When Ga2Al3SeI9 (space group P1) is calculated with r2SCAN meta-GGA, the ΔE_f is -0.69 eV atom⁻¹.